Calculated properties

## Th3P4-type U3Sb4, Ta-for-U substitution (Ta_U), on 1 of 12 sublattice sites
PBEsol results
ΔE_sub: 1.2 eV

## Sn2SSe3 [P2/m]
HSE06 results
calculated direct band gap: 1.604 eV

## PtGaAl4 [I41/amd]
r2SCAN+SOC results
volume: 18 Å³ per atom

## Ni6Co5Al [Immm]
r²SCAN results
remark: doubtful: it includes the strain energy of another functional's geometry
enthalpy of formation: -0.1 eV per atom

## Bi2TeSeS [C2/m]
r2SCAN+D3(BJ) results
enthalpy of formation: -0.4 eV per atom

## MnGaB(110) [Cmmm], 8.3 Å thin film
r²SCAN results
net magnetic moment μ: 0.7 μ_B/atom

## Ti4AgZn [P4/mmm]
BEEF-vdW results
remark: doubtful: it includes the strain energy of another functional's geometry
enthalpy of formation: -0.1 eV per atom

## Ti3Cu [P4/mmm], neutral Cu antisite on the Ti site (Cu_Ti) (next to 4 Cu and 8 Ti), supercell size: 32 atoms
r2SCAN+rVV10 results
remark: doubtful: the average over energy may be far from the value at the Fermi level itself, and can even change the other way
N(E) within ~0.4 eV of EF: 0.973 states/eV per atom

## ordered In0.5Al0.5P0.5Sb0.5 [P3m1], Bi-for-Sb substitution (Bi_Sb), 11.1% Bi doping
HSE06 results
N(E) within ~0.4 eV of EF: 0.037 states/eV per atom

## Zr3Ti2NbN6 [P3m1]
PET-MAD-S 1.6 (machine-learned potential) results
shear modulus (VRH average): 129.8 GPa
isotropic Young's modulus in the Voigt–Reuss–Hill (VRH) scheme: 327.8 GPa
c11: 382.1 GPa
c12: 124.8 GPa
c13: 173.9 GPa
c33: 368.0 GPa

## Zr3Ta5C8 [C2/m], neutral Ta-on-Zr antisite (site 2 of 2), 48-atom cell
rev-vdW-DF2 results
N(E) within ~0.4 eV of EF: 0.284 states/eV per atom

## Co4B3 [C2/c], neutral vacant B site (Vac_B) (10-fold site), supercell size: 42 atoms
r²SCAN results
N(E) within ~0.4 eV of EF: 0.650 states/eV per atom
spin polarization near the Fermi level: -45.76 %
total spin magnetic moment of the cell: 24.17 Bohr magnetons
largest atomic spin magnetic moment: 1.322 Bohr magnetons

## LiNbO2(11-20) [R3m], 7.2 Å thin film
r²SCAN results
VBM depth below vacuum: 3.2 eV

## SrPt3P [C2/m]
PBEsol results
N(E) within ~0.4 eV of EF: 0.407 states/eV per atom

## SiGe2N4 [P21/m], In substituting for Ge (site 2 of 2), 1 in 8
PBEsol results
remark: doubtful: the moment doesn't fit the electron count, so bands are partly filled on this k-mesh
total spin magnetic moment of the cell: 0.851 Bohr magnetons
largest atomic spin magnetic moment: 0.161 Bohr magnetons

## V2Ir3Al [P4/mmm], (110) surface, 3.9 Å film
HSE06 results
calculated band gap: 0.0 eV

## VWAl [P3m1], (11-20) surface, 10.8 Å film
MS0 results
N(E) within ~0.2 eV of EF: 0.743 states/eV per atom

## Ba3In2Bi2Sb2 [Cm]
MACE-MPA-0 (machine-learned potential) results
shear modulus (VRH average): 10.90 GPa
isotropic Young's modulus in the Voigt–Reuss–Hill (VRH) scheme: 28.37 GPa
highest zone-center phonon frequency of the computed cell: 116.7 cm⁻¹
mixing energy relative to Ba3In2Bi4 and Ba3In2Sb4 in the C2/m structure: 1.341 meV/atom
ν (Hill average): 0.301
polycrystalline longitudinal sound velocity: 2.467 km/s

## 1T-TaS2, Y-for-Ta substitution (Y_Ta), on 1 of 9 sublattice sites
r2SCAN-L results
N(E) within ~0.4 eV of EF: 0.458 states/eV per atom

## CsGeBiBr6 [P312], (11-20) surface, 14.5 Å film
HSE12s results
calculated band gap: 3.5 eV

## ordered Ga0.5Al0.5Te0.5S0.5 [P3m1]
r2SCAN+D3(BJ) results
cell parameter a: 3.839 angstrom
lattice parameter c: 8.156 angstrom

## K2Ni3Se4 [Fddd], (010) surface, 5.2 Å film
r²SCAN results
VBM depth below vacuum: 3.5 eV

## Ti5V3C4 [Cm], neutral vacant Ti site (Va_Ti) (site 2 of 5), 36-atom supercell, referenced to the pure elements
HSE06 results
remark: doubtful: it includes the strain energy of another functional's geometry
defect formation energy: 5.2 eV

## Ti3FeAl3Si2 [P31m], Ni-for-Si substitution (Ni_Si), on 1 of 6 sublattice sites
r²SCAN results
cell parameter a: 6.341 angstrom
lattice parameter c: 3.756 angstrom
average nearest-neighbor distance at the 9-coordinate dopant site: 2.565 angstrom
relative change in volume per atom: -0.745 %

## InAlTe3(100) [P21/c], 12.4 Å thin film
LDA results
remark: doubtful: it includes the strain energy of another functional's geometry
specific surface energy: 0.2 J m⁻²

## Nb4O5 [P42/nmc], Bi-for-Nb substitution (Bi_Nb), on 1 of 16 sublattice sites
r²SCAN results
N(E) within ~0.4 eV of EF: 0.307 states/eV per atom

## TiBi4 [P4/mcc], (100) surface, 13.9 Å film
vdW-DF results
calculated band gap: 0.0 eV

## Li6UO6 [R-3m], (10-11) surface, 15.5 Å film
r2SCAN+D4 results
specific surface energy: 0.6 J m⁻²

## chalcopyrite MgSiP2 [I-42d], Sc substituting for Mg, 1 in 16
r²SCAN results
cell parameter a: 5.742 angstrom
lattice parameter c: 10.14 angstrom
average nearest-neighbor distance at the 4-coordinate dopant site: 2.583 angstrom
relative change in volume per atom: 0.147 %

## chalcopyrite CdSnP2
LC-ωPBE results
calculated maximum gap around the Fermi energy: 6.030 eV
calculated ε(lowest unoccupied) − ε(highest occupied): 6.030 eV
expt.: band gap = 1.16 eV (chalcopyrite)

## FeCoGaSi [F-43m]
r²SCAN results
c44: 117.2 GPa
ν (Hill average): 0.304
polycrystalline longitudinal sound velocity: 6.812 km/s
transverse elastic wave velocity in the polycrystal: 3.613 km/s
θD^el: 543.4 K

## BaAu2(110) [I41/amd], 7.8 Å thin film
r²SCAN results
mean nearest-neighbour distance: 2.940 angstrom
slab thickness between the outermost nuclei: 6.026 angstrom
minimum atomic pair distance r_min: 2.727 angstrom